regular Ge-Ge bond decorated with 2 H near the Ge(001)/nitrided GeO2 interface, 1.1 Å into the Ge from interface 2 by DFT-HSE06 (remark: one site in one model; one charge is only metastable; this method missed its lab check) -> +1/0 trap level above the germanium valence band edge -0.27 eV